DFT results

Formula & Symmetry & Case & Functional & Remark & Bulk modulus [GPa] \\
\hline
Ti$_2$CoAl$_4$ & Cm, No. 8 & - & PET-OMat-S (machine-learned potential) & - & 110 \\
RbMg$_4$PAs$_2$ & P4/mmm, No. 123 & - & r2SCAN & - & 31 \\
Hf3V4N7 & C2/m & - & MACE-MPA-0 (machine-learned potential) & - & 214 \\
Sr$_2$AuO$_2$I & R-3m, No. 166 & cell parameters taken from Ba$_2$AuO$_2$I & MACE-MPA-0 (machine-learned potential) & - & 20 \\
MnPd5Sb & P4/mmm & - & LDA & - & 180 \\
Fe$_8$Co$_4$SnGe$_3$ & P-43m, No. 215 & - & r2SCAN & - & 166 \\
TaIrCuIn & F-43m, No. 216 & - & vdW-DF-C09 & - & 221 \\
BaAu$_2$Si & P6$_3$/mmc, No. 194 & cell parameters taken from BaNi$_2$Si & r2SCAN & - & 173 \\
Ta$_2$MnPd$_9$ & I4/mmm, No. 139 & I4/mmm site ordering, fraction of unlike pairs = 67% & PET-OMat-S (machine-learned potential) & not the ground state & 200 \\
SrLa$_2$HfO$_6$ & R-3, No. 148 & - & SevenNet-l3i5 (machine-learned potential) & - & 95 \\
Sc$_5$PdIn$_4$ & P4/mmm, No. 123 & - & PET-OMAD-S (machine-learned potential) & - & 74 \\
TaNi$_7$ & P-6m2, No. 187 & - & r2SCAN & - & 233 \\
In$_4$Ga$_3$N$_6$Sb & R3m, No. 160 & - & SevenNet-l3i5 (machine-learned potential) & - & 101 \\
Ga$_6$BAs$_7$ & R3m, No. 160 & - & PET-MAD-S 1.6 (machine-learned potential) & - & 69 \\
CoNi$_3$Cu$_2$ & P-3m1, No. 164 & - & r2SCAN & - & 196 \\
AgMnSe2 & R3m & - & SevenNet-l3i5 (machine-learned potential) & - & 61 \\